{"compound": "VPdSi2", "space_group": "P4/mmm", "method": "SG4", "lowest optical-branch frequency at the BZ center (negative for an imaginary mode) [cm^-1]": 62.14}